r²SCAN gives an O atom (bonded to 2 In and 1 Ga; 2.97 Å from the defect) at interstitial H (charge -1; as a hydroxyl; nearest metals Zn at 2.6 Å, In at 2.8 Å, Ga at 2.9 Å, Ga at 2.9 Å and In at 3.1 Å) in a-InGaZnO4 at a low density of 5.53 g/cm³ (remark: not checked against measurements; a learned potential made the glass; it may ionize in a larger cell; metals trap two of the electrons, and in HSE06 such forms are almost never as stable as charge +1; without the cell's charged background, about 0.2 eV higher per unit of positive charge; with the core hole its sign may differ) an initial-state O 1s core-level shift (CLS) from the mean O binding energy in the defect-free film of -0.12 eV and an initial-state oxygen 1s core-electron binding energy minus that of the same atom without the defect of -0.08 eV.